First-principles data

Compound & Symmetry & Case & Theory & Result \\
\hline
C$_{7}$H$_{12}$INO & P$\bar{1}$, #2 & - & r2SCAN+rVV10 shifted to the HSE06 gap & direct optical absorption onset E$_{onset}$ at 1 μm⁻¹ 4.62 eV; calculated absorption onset relative to the band gap 0.05 eV; direct optical absorption onset E$_{onset}$ at 10 μm⁻¹ 6.25 eV; direct-transition absorption coefficient α(589 nm) 0.00 per μm; maximum theoretical PV efficiency for a 0.5-micrometer-thick absorber (direct absorption only) 0.0 % \\
Mn$_{2}$VTi & P4/mmm, #123 & - & r²SCAN & Ti–Mn nearest-neighbor distance 2.58 Å; V–Mn nearest-neighbor distance 2.58 Å \\
PdIr$_{2}$Cr & R$\bar{3}$m, #166 & 193Ir Mössbauer spectrum & r²SCAN & Ir Mössbauer shift δ (w.r.t. Ir metal) 0.65 mm/s \\
Al$_{2}$Ba$_{2}$KF$_{11}$ & I4/mmm, #139 & - & r²SCAN & absolute value of eQV_zz/h at the barium nucleus 20.2 MHz; highest zero-field quadrupole resonance frequency of the Ba nuclei 10.1 MHz; principal EFG component V$_{zz}$ at the Al site 0.76 ×10²¹ V/m²; electric field gradient asymmetry η at the aluminum nucleus 0.00; absolute value of eQV_zz/h at the aluminum nucleus 2.69 MHz; highest zero-field quadrupole resonance frequency of the Al nuclei 0.808 MHz \\
Yb$_{2}$CoS$_{2}$O$_{14}$Te$_{2}$ & P$\bar{1}$, #2 & - & r2SCAN+U & S–O nearest-neighbor distance 1.47 Å; Te–O nearest-neighbor distance 1.88 Å; Co–O nearest-neighbor distance 2.05 Å; Yb–O nearest-neighbor distance 2.21 Å \\
IrPdCs$_{2}$O$_{6}$ & P$\bar{3}$m1, #164 & - & r²SCAN & hole effective mass in the ab plane 7.2 m_0; m$_{h}$* along c 3.4 m_0 \\
Zr4Co3Ir & Pmmm & - & r²SCAN & volume 16.9 Å³/atom \\
ZnAg$_{2}$Mg & P4/mmm, #123 & - & r²SCAN & reflectance (λ = 450 nm) 68 %; reflectance (λ = 550 nm) 76 %; reflectance (λ = 633 nm) 72 %; reflectance (λ = 650 nm) 72 % \\
C$_{10}$H$_{18}$I$_{2}$O$_{4}$Sn & C2/c, #15 & - & r2SCAN+rVV10 & m$_{e}$* along b 8.5 m_0; m$_{e}$* at 21° from [101] 13 m_0; effective electron mass at 22° to the c direction 31 m_0 \\
Ga$_{2}$ZnMg$_{8}$ & C2/m, #12 & - & r²SCAN & B$_{0}$ 46 GPa \\
Al$_{3}$Ca$_{3}$SbSi$_{2}$O$_{14}$ & P321, #150 & 121Sb Mössbauer spectrum & r²SCAN & δ(Sb) relative to InSb 8.66 mm/s; signed quadrupole coupling constant (QCC) of Sb 1.68 mm/s; principal EFG component V$_{zz}$ at the Sb site -3.83 ×10²¹ V/m²; electric field gradient asymmetry η at the antimony nucleus 0.00 \\
TlRb$_{3}$O$_{2}$ & Pmmn, #59 & - & HSE & calculated E$_{g}$^dir 1.71 eV; calculated fundamental gap including spin–orbit effects 1.66 eV; calculated minimum direct band gap with spin-orbit coupling 1.74 eV \\